{"formula": "Cs₄UGe₈O₂₀", "sg": "P2₁/c", "xc": "r²SCAN+U", "spin splitting between the valence band edges [eV]": 2.38, "spin splitting between the conduction band edges [eV]": 0.02}
{"formula": "RbNaPu₂Cl₈", "sg": "P2/m", "xc": "r²SCAN+rVV10", "electron effective mass along the b axis [mₑ]": 31}
{"formula": "Tl₃DyAc₂Te₆", "sg": "C2/m", "xc": "r²SCAN+rVV10", "average electron effective mass [mₑ]": 0.67}
{"formula": "Na₂Ge₂Se₅", "sg": "Pna2₁", "xc": "r²SCAN+rVV10", "electron m* (∥ c) [mₑ]": 0.32, "electron effective mass along the b axis [mₑ]": 0.68, "electron mass parallel to the a-axis [mₑ]": 0.75}